Formula & Case & Theory & Remark & Quadrupole coupling eQVzz/h of ²⁷Al [MHz] \\
\hline
alpha-Al₂O₃ & C-C pair (CO–CO), charge +1, spin 1/2, about C1 symmetry, nucleus: Al with 5 O at 1.86 to 1.98 Å and 1 C at 2.04 Å, 2.04 Å from the atom with the most spin & DD-PBE0 on HSE06 geometries & the sign means little, as η is near 1 & 3.66 \\